CdZn4S2Te3 (R3m), +0.8% biaxial strain in the (10-10) plane
functional: HSE
remark: without LO-TO splitting
highest zone-center phonon frequency: 317 cm-1

HgNaSbTe4 (#82)
functional: evGW0@r²SCAN
calculated smallest direct gap: 1.850 eV

Pb3GeS3Se (#160)
functional: HLE17
remark: doubtful
hole mass (harmonic mean over directions): 0.223 m_e

ordered Mg2Zn1.5Hg0.5La (#38)
functional: r²SCAN
density of states within about 0.4 eV of the Fermi level: 0.714 states/eV per atom
highest zone-centre vibration of the computed cell: 264.5 cm⁻¹

MgSe2 (I4/mcm)
functional: GGA-PBEsol
density of states within about 0.2 eV of the Fermi level: 0.139 states/eV per atom

Ni2Mo3 (#12)
functional: TM
density of states within about 0.2 eV of the Fermi level: 0.519 states/eV per atom

YCoAl2 (Cmcm), +0.5% uniaxial strain along [100]
functional: GGA-PBEsol
remark: without LO-TO splitting
highest zone-center phonon frequency: 348 cm-1

ordered RbCd0.5Zn0.5As (#187)
functional: PET-MAD-S 1.6+D3(BJ) (machine-learned potential)
formation energy: -0.5 eV/atom